Computed values

Crystal  Symmetry  Case  Functional  Remark  Result
CdGaSbTe  #160  hole transport  HSE06 + SOC  -  S (600 K, doping 1e+18 cm⁻³) 440 μV/K; S (600 K, doping 1e+19 cm⁻³) 282 μV/K; S (600 K, doping 1e+20 cm⁻³) 141 μV/K
In4SeS3  #31  electrons in the conduction band  HSE06 + SOC  -  S (600 K, doping 1e+18 cm⁻³) -495 μV/K; S (600 K, doping 1e+19 cm⁻³) -300 μV/K; S (600 K, doping 1e+20 cm⁻³) -126 μV/K
double half-Heusler Ti2Ni2InSb  -  electrons in the conduction band  r2SCAN + SOC  The undoped crystal's own electrons and holes change the coefficient by 10 μV/K or more up to 10¹⁹ per cm³ at 600 K and up to 10²⁰ at 900 K, and the second set's often at heavier doping and lower temperature too. Those values hang on the gap, and on giving electrons and holes the same relaxation time. HSE06 gives these bands a gap of 0.60 eV  S (600 K, doping 1e+18 cm⁻³) -233 μV/K; S (600 K, doping 1e+19 cm⁻³) -444 μV/K; S (600 K, doping 1e+20 cm⁻³) -294 μV/K; S (600 K, doping 1e+21 cm⁻³) -118 μV/K
Sr2CaPN  #123  electrons in the conduction band  r2SCAN + SOC  The undoped crystal's own electrons and holes change the coefficient by 10 μV/K or more up to 10¹⁸ per cm³ at 900 K, and the second set's often at heavier doping and lower temperature too. Those values hang on the gap, and on giving electrons and holes the same relaxation time. r2SCAN usually makes a gap too narrow. HSE06 gives these bands a gap of 1.06 eV  S (600 K, doping 1e+18 cm⁻³) -424 μV/K; S (600 K, doping 1e+19 cm⁻³) -238 μV/K; S (600 K, doping 1e+20 cm⁻³) -110 μV/K
C2H6BiN9OS  P-1  electrons  HSE06 + SOC  -  S (600 K, doping 1e+18 cm⁻³) -719 μV/K; S (600 K, doping 1e+19 cm⁻³) -520 μV/K; S (600 K, doping 1e+20 cm⁻³) -321 μV/K; S (600 K, doping 1e+21 cm⁻³) -111 μV/K
colquiriite-type lithium strontium aluminum fluoride  -  electrons in the conduction band  r2SCAN + SOC  -  S (600 K, doping 1e+18 cm⁻³) -512 μV/K; S (600 K, doping 1e+19 cm⁻³) -316 μV/K; S (600 K, doping 1e+20 cm⁻³) -141 μV/K
C10H14B2CdCl4N2O4  P-1  electrons  HSE06 + SOC  -  S (600 K, doping 1e+18 cm⁻³) -703 μV/K; S (600 K, doping 1e+19 cm⁻³) -504 μV/K; S (600 K, doping 1e+20 cm⁻³) -307 μV/K; S (600 K, doping 1e+21 cm⁻³) -115 μV/K
alpha-gallium orthoarsenate  -  hole transport  r2SCAN + SOC  The holes are so heavy that they may hop rather than move in bands, which the calculation assumes  S (600 K, doping 1e+18 cm⁻³) 872 μV/K; S (600 K, doping 1e+19 cm⁻³) 674 μV/K; S (600 K, doping 1e+20 cm⁻³) 475 μV/K; S (600 K, doping 1e+21 cm⁻³) 275 μV/K
Sr3Si2B6O16  P-1  electrons  r2SCAN + SOC  -  S (600 K, doping 1e+18 cm⁻³) -503 μV/K; S (600 K, doping 1e+19 cm⁻³) -307 μV/K; S (600 K, doping 1e+20 cm⁻³) -131 μV/K; S (600 K, doping 1e+21 cm⁻³) -63 μV/K
Zr2Ni2GaSb  #122  hole transport  r2SCAN + SOC  The undoped crystal's own electrons and holes change the coefficient by 10 μV/K or more up to 10¹⁸ per cm³ at 600 K and up to 10²⁰ at 900 K, and the second set's often at heavier doping and lower temperature too. Those values, of which some even have their sign reversed, hang on the gap, and on giving electrons and holes the same relaxation time. HSE06 gives these bands a gap of 0.71 eV  S (600 K, doping 1e+18 cm⁻³) 380 μV/K; S (600 K, doping 1e+19 cm⁻³) 568 μV/K; S (600 K, doping 1e+20 cm⁻³) 377 μV/K; S (600 K, doping 1e+21 cm⁻³) 186 μV/K
SnGeO4  Cmmm  holes  HSE06 + SOC  -  S (600 K, doping 1e+18 cm⁻³) 632 μV/K; S (600 K, doping 1e+19 cm⁻³) 434 μV/K; S (600 K, doping 1e+20 cm⁻³) 242 μV/K; S (600 K, doping 1e+21 cm⁻³) 92 μV/K
BaSnO2  P21/c  holes  HSE06 + SOC  -  S (600 K, doping 1e+18 cm⁻³) 620 μV/K; S (600 K, doping 1e+19 cm⁻³) 422 μV/K; S (600 K, doping 1e+20 cm⁻³) 229 μV/K; S (600 K, doping 1e+21 cm⁻³) 74 μV/K